Calculations on the step from cyclo[CCH(O)CH2CH2CCHCHCH2]* and O* (initial state) to cyclo[CCH(O)CH2CH2CCHCHCH]* and OH* (final state) on the Rh(100) facet with RPBE//rev-vdW-DF2 yield an activation barrier from reactants adsorbed at infinite separation of 1.11 eV.
Calculations on fluorine-assisted abstraction Si2H6* + F* → SiH3SiH2* + HF* on Ir(211) precovered with 12.8 F per nm² (lateral cell area: 1.09 nm²) with RPBE//rev-vdW-DF2 (remark: the layer rearranges into a higher form than its reference, and a lower one may exist; a pose with a barely broken bond is lower; an adsorbed state may be short-lived; it may split as it lands; an earlier saddle may be higher; the top lies below the separated reactants or products) yield an activation barrier from reactants adsorbed at infinite separation of -0.46 eV.
Calculations on I abstraction by adsorbed Al(N(CH3)2)2 from CuI* to form Al(N(CH3)2)2I* and Cu* over θ phase CuAl2(101) terminated by Al and Cu with rev-vdW-DF2 (remark: this method missed its lab check; the surface itself rearranges) yield an activation barrier from reactants adsorbed at infinite separation of 0.16 eV.
Calculations on the Ti(CH3)Cl3* + H* → Ti(CH3)Cl2* + HCl* step on C54-structured TiSi2(131) with Si/Ti termination, Miller indices referred to axes a < b < c with r²SCAN+rVV10//rev-vdW-DF2 (remark: the same calculation in rev-vdW-DF2 missed its lab check; the path's real top is probably higher; probably too high; only an estimate, as no saddle converged; a reactant or product has no intact minimum) yield an activation barrier from reactants adsorbed at infinite separation of 2.18 eV.
With rev-vdW-DF2, we obtain for the reaction Zr(N(CH3)2)* + H* → Zr* + HN(CH3)2* on Al-terminated D023-ZrAl3(110) (remark: this method missed its lab check) an activation barrier from reactants adsorbed at infinite separation of 2.08 eV.
With RPBE//rev-vdW-DF2, we obtain for chlorine-assisted abstraction CH3OH* + Cl* → CH3O* + HCl* on Mo(110) precovered with 8.9 Cl per nm² (lateral cell area: 1.12 nm²) (remark: the saddle has no imaginary mode on a rigid slab) an activation barrier from reactants adsorbed at infinite separation of 1.22 eV.
Calculations on H transfer from adsorbed CH3CH2OH to adsorbed acac, giving Hacac* + CH3CH2O*, on Cu(111) (Hacac: acetylacetone (enol), acac: acetylacetonate) with optB88-vdW//rev-vdW-DF2 (remark: the same calculation in rev-vdW-DF2 missed its lab check; a lower minimum lies just before the saddle) yield an activation barrier from reactants adsorbed at infinite separation of 0.05 eV.
Calculations on the reaction TaCp(CO)4* + H* → Ta(CO)4* + CpH* on N-terminated ε-TaN(10-11) with rev-vdW-DF2 (remark: this method missed its lab check; only an estimate, as no saddle converged) yield an activation barrier from reactants adsorbed at infinite separation of 0.86 eV.
With RPBE//rev-vdW-DF2, we obtain for the reaction Al(CH3)2Cl* + RuCl4* → Al(CH3)2Cl2* + RuCl3* on Al/Ru-terminated RuAl(110) (remark: close to its periodic image, so may depend on the cell's size; only an estimate, as no saddle converged; further bonds break past the saddle) an activation barrier from reactants adsorbed at infinite separation of 1.91 eV.
With RPBE//rev-vdW-DF2, we obtain for the reaction Ru(hfac)* + H* → Ru* + Hhfac* on Ru(0001) (Hhfac: hexafluoroacetylacetone (enol), hfac: hexafluoroacetylacetonate) (remark: the barrier may be far too high, as the path may not begin at the reactant's lowest pose; an earlier saddle may be higher) an activation barrier from reactants adsorbed at infinite separation of 1.39 eV.
Calculations on the step in which adsorbed Al(C2H5)3 and adsorbed NiCl2 react to give adsorbed Al(C2H5)3Cl and adsorbed NiCl on Al-terminated NiAl(100) with RPBE//rev-vdW-DF2 (remark: close to its periodic image, so may depend on the cell's size; the barrier may be far too high, as the path may not begin at the reactant's lowest pose; only an estimate, as no saddle converged) yield an activation barrier from reactants adsorbed at infinite separation of 0.64 eV.
With rev-vdW-DF2, we obtain for PtF6(a) + Si(CH3)3(a) → PtF5(a) + SiF(CH3)3(a) on a Pt(111) surface (remark: this method missed its lab check; the saddle is only one stage's, and another may be higher; a lower minimum lies just before the saddle; DFT didn't follow the whole path) an activation barrier from reactants adsorbed at infinite separation of 0.58 eV.
With RPBE//rev-vdW-DF2, we obtain for the reaction Al(CH3CH(CH2)CH3)3Cl* + Co(tmeda)Cl* → Co(CH3CH(CH2)CH3)(tmeda)Cl* + Al(CH3CH(CH2)CH3)2Cl* on Al/Co-terminated CoAl(110) (tmeda: tetramethylethylenediamine) (remark: only an estimate, as no saddle converged) an activation barrier from reactants adsorbed at infinite separation of 2.12 eV.
With optB88-vdW//rev-vdW-DF2, we obtain for the reaction TiF* + H* → Ti* + HF* on Si/Ti-terminated Ti5Si3(0001) (remark: the same calculation in rev-vdW-DF2 missed its lab check; the program warned about an electronic state) an activation barrier from reactants adsorbed at infinite separation of 3.20 eV.
Calculations on the reaction Ni(iPr-dad)* + O* → Ni* + CH3CH(CH3)NCH(O)CHNCH(CH3)CH3* on Ni(111) (iPr-dad: 1,4-diisopropyl-1,4-diazabutadiene) with r²SCAN+rVV10//rev-vdW-DF2 (remark: the same calculation in rev-vdW-DF2 missed its lab check; the saddle is only one stage's, and another may be higher; DFT didn't follow the whole path) yield an activation barrier from reactants adsorbed at infinite separation of 1.78 eV.
Calculations on the elementary step Hf(NH2)F2* + H* → Hf(NH2)F* + HF* on Hf/N-terminated HfN(100) with RPBE//rev-vdW-DF2 (remark: freeing the products takes more than this barrier; only an estimate, as no saddle converged; a reactant or product has no intact minimum) yield an activation barrier from reactants adsorbed at infinite separation of 2.74 eV.
Calculations on SiH4* + Cl* → SiH3* + HCl* on Si-terminated NbSi2(10-12) with a Cl precoverage of 9.1 per nm² (lateral cell area: 1.53 nm²) with rev-vdW-DF2 (remark: this method missed its lab check on clean surfaces' barriers; the surface itself rearranges; an adsorbed state may be short-lived; the layer rearranges into a higher form than its reference, and a lower one may exist; the layer has a lower arrangement that the search missed; the barrier may be too high, as the path starts above the reactants' lowest state; the search may have missed a lower arrangement of the layer; may include a further rebuilding of the surface) yield an activation barrier from reactants adsorbed at infinite separation of 2.78 eV.
With RPBE//rev-vdW-DF2, we obtain for the reaction AlH2* + CuCl* → AlH2Cl* + Cu* on Al/Cu-terminated η2-CuAl(001) (axes b < c < a) (remark: the saddle is only one stage's, and another may be higher; DFT didn't follow the whole path) an activation barrier from reactants adsorbed at infinite separation of 0.28 eV.
With RPBE//rev-vdW-DF2, we obtain for the surface reaction of adsorbed H2O with adsorbed I, giving adsorbed HI and OH, on the mixed Ni/Si-terminated (010) face of NiSi with axes ordered b < a < c an activation barrier from reactants adsorbed at infinite separation of 0.91 eV.
With rev-vdW-DF2, we obtain for the reaction Co(iPr-amd)2* + H* → Co(iPr-amd)* + HiPr-amd* on Co/Si-terminated CoSi2(110) (HiPr-amd: N,N'-diisopropylacetamidine, iPr-amd: N,N'-diisopropylacetamidinate) (remark: this method missed its lab check; the saddle is only one stage's, and another may be higher; the barrier may be far too high, as the path may not begin at the reactant's lowest pose; DFT didn't follow the whole path) an activation barrier from reactants adsorbed at infinite separation of 0.59 eV.
Calculations on the reaction NH3* + O* → NH2* + OH* on Si-terminated Mo5Si3(110) with RPBE//rev-vdW-DF2 (remark: the barrier may be too low, as DFT didn't follow the whole path) yield an activation barrier from reactants adsorbed at infinite separation of 0.91 eV.
Calculations on the reaction TiBr4* + Al* → TiBr3* + AlBr* on Al-terminated γ-TiAl(110) precovered with 17.5 Al per nm² (1.37 nm² cell) with rev-vdW-DF2 (remark: this method missed its lab check on clean surfaces' barriers) yield an activation barrier from reactants adsorbed at infinite separation of 0.40 eV and a difference in gas-referenced transition-state energy between the covered and clean surfaces (covered − clean) of 0.88 eV.
Calculations on the reaction TaF5* + H* → TaF4* + HF* on Si-terminated TaSi2(10-12) precovered with 13.8 H per nm² (1.53 nm² cell) with r²SCAN+rVV10//rev-vdW-DF2 (remark: the same calculation in rev-vdW-DF2 missed its lab check on clean surfaces' barriers; the surface itself rearranges; the barrier may be too high, as the path starts above the reactants' lowest state; the layer rearranges into a higher form than its reference, and a lower one may exist; the barrier may be too low, as DFT didn't follow the whole path; DFT didn't follow the whole path) yield an activation barrier from reactants adsorbed at infinite separation of 2.35 eV.
With RPBE//rev-vdW-DF2, we obtain for HfBr4* + SiH3* → HfBr3* + SiH3Br* over Si-terminated HfSi(210), with the axes ordered b < c < a (remark: close to its periodic image, so may depend on the cell's size; a lower minimum lies just before the saddle) an activation barrier from reactants adsorbed at infinite separation of 1.27 eV.